First-principles data

low-density a-InGaZnO4 (ρ = 5.53 g/cm³), O atom (bonded to 1 Ga and 2 Zn at 1.76 to 1.97 Å), defect-free, quenched sample 7 by r2SCAN with semicore states (remark: such values missed their lab check; a learned potential made the glass; the sign means little, as η is near 1) => quadrupole coupling C_Q of ¹⁷O 5.06 MHz